First-principles data

r2SCAN predicts that aluminium cyclohexaphosphate (AlP3O9) (at T = 300 K) has an upper cut-off frequency enclosing 50% of the integrated spectral thermal conductivity κ(ω) of 69 cm⁻¹ and an upper cut-off frequency enclosing 90% of the integrated spectral thermal conductivity κ(ω) of 277 cm⁻¹. r2SCAN gives RbPbIO6 (P6322) (at 300 K) a median speed of the phonons responsible for heat conduction along the easiest heat-flow direction of 1.7 km s⁻¹ and a median τph (heat carriers, highest-κ direction) of 12 ps.